First-principles data

Na2LaYSe4 [P2/m], neutral La antisite on the Y site (La_Y), 32-atom cell
functional: r2SCAN
mean outward shift of the defect site's first shell of neighbours: 0.099 Å
largest shift of a host atom: 0.113 Å

Mg2NiO3 [P-3m1]
functional: r2SCAN+rVV10
volume: 9.1 Å³ per atom